SiO2 on Si(001) (model 2), Si atom (bonded to 1 O at 1.66 Å and 3 Si at 2.33 to 2.47 Å; 1.4 Å from the defect's centre; 0.3 Å into the amorphous SiO2 from the interface) at an O vacancy (charge 0; 1.4 Å into the amorphous SiO2 from the interface) in a stack by HSE06 ΔSCF (remark: atoms' shifts narrowly missed their lab check; one small model of the interface; the frozen core made Si's shifts 12% too large in test molecules; includes this model's interface dipole) -> Si 2p BE shift (zero at the mean line inside defect-free Si) 1.22 eV
diamond cubic Si (space group Fd-3m), Te on Si's site next to interstitial F, charge +1, atom: Si with 3 Si at 2.34 to 2.35 Å and 1 Te at 2.60 Å, 2.6 Å from the defect by PBEsol ΔSCF on r²SCAN geometries (remark: such values missed their lab check; one k-point can split like atoms by about 0.3 eV; the frozen core may make Si's shifts 10 to 20% too large) -> Si 2p core-electron binding energy shift (ΔCEBE) relative to the pristine lattice 0.87 eV
nitrided SiO2 on the polar faces of 4H-SiC, Si atom (bonded to 1 N at 1.80 Å and 3 C at 1.91 to 1.95 Å; 1.3 Å into the 4H-SiC from the interface at the C face (000-1) of 4H-SiC) in a stack by HSE06 ΔSCF (remark: atoms' shifts narrowly missed their lab check; one small model of the interface; the frozen core made Si's shifts 12% too large in test molecules) -> Si 2p chemical shift from the average binding energy in the bulk-like region of the 4H-SiC 0.71 eV
nitrided SiO2 on Si0.75Ge0.25(110) strained to Si, Si atom (bonded to 2 Si at 2.33 to 2.34 Å and 2 Ge at 2.38 Å; 8.7 Å into the Si0.75Ge0.25 from the interface) in a stack by PBEsol ΔSCF on HSE06 geometries (remark: atoms' shifts narrowly missed their lab check; one small model of the interface; the frozen core made Si's shifts 12% too large in test molecules) -> ΔBE(Si 2p) vs. the Si$_{0.75}$Ge$_{0.25}$ interior mean 0.00 eV, initial-state contribution to the Si 2p core-level shift relative to the mean line inside the Si$_{0.75}$Ge$_{0.25}$ 0.00 eV, ΔBE(Si 2p) from final-state screening (vs. Si$_{0.75}$Ge$_{0.25}$ interior average) 0.00 eV
4H-SiC (space group P63mc), C on Si's site next to F on C's site, 4H polytype, charge +3, on the Si site with 4 C at 1.88 to 1.89 Å and the C site with 4 Si at 1.88 to 1.90 Å, atom: Si with 3 C at 1.82 to 1.83 Å and 1 F at 1.95 Å, 2.0 Å from the defect by HSE06 ΔSCF on r²SCAN geometries (remark: such values missed their lab check; the frozen core may make Si's shifts 10 to 20% too large) -> silicon 2p core-electron binding energy minus its value at the same site in the defect-free lattice 2.26 eV, Si 2p binding energy minus its site-averaged value in the defect-free lattice 2.24 eV
HfO$_2$/SiO$_2$ (IL)/Si(001), Si atom (bonded to 4 Si at 2.32 to 2.38 Å; 1.8 Å into the Si from the Si/SiO2 interface at the channel's lower face) in a stack by r²SCAN ΔSCF on HSE06 geometries (remark: atoms' shifts narrowly missed their lab check; one small model of the interface; the frozen core made Si's shifts 12% too large in test molecules) -> Si 2p binding energy shift relative to the average inside the Si layer -0.18 eV